Simulation summary

1. ScMg4Zn5 [P4/mmm]: r2SCAN meta-GGA absorption cross section per unit volume of a small sphere in water from 400 to 700 nm 12 μm²/μm³, absorption cross section per unit volume of a small sphere in water from 700 to 1350 nm 2.1 μm²/μm³
2. tetragonal Sr₄Ca₄Mg [I4/mmm]: r2SCAN meta-GGA absorption cross section per unit volume of a small sphere in water from 400 to 700 nm 70 μm²/μm³, absorption cross section per unit volume of a small sphere in water from 700 to 1350 nm 6.7 μm²/μm³